{"compound": "Li5PS4Cl2", "space_group": "Amm2, #38", "system": "-0.5% isotropic strain within the (001) plane", "method": "r²SCAN", "longest distance from S to its first shell of neighbours [Å]": 2.049, "strain normal to the (001) plane [%]": 0.379}
{"compound": "LiLaMnO4", "space_group": "P4/nmm", "method": "r²SCAN", "net moment [μB per atom]": 0.43}
{"compound": "ordered AlP0.25As0.5Sb0.25", "space_group": "Pmm2, #25", "system": "uniaxial strain ε = +2.4% along [100]", "method": "HSE06@PBE", "computed band gap [eV]": 1.41}
{"compound": "MgO2 (magnesium peroxide)", "space_group": "R-3m, #166", "method": "RPBE", "volume [Å³ per atom]": 10.7}